Within rev-vdW-DF2, a neutral Al-on-Sr antisite in Sr2Pt4AlSi3 [P-4m2] (30-atom cell, from the pure elements) (remark: doubtful: it includes the strain energy of another functional's geometry) is found to have a formation enthalpy of 3.0 eV.
A Hf-for-Ti substitution (HfTi) in γ-titanium aluminide (sublattice concentration 1/16) was studied in PET-MAD-S 1.6 (machine-learned potential), where its ΔE_sub equals 0.3 eV.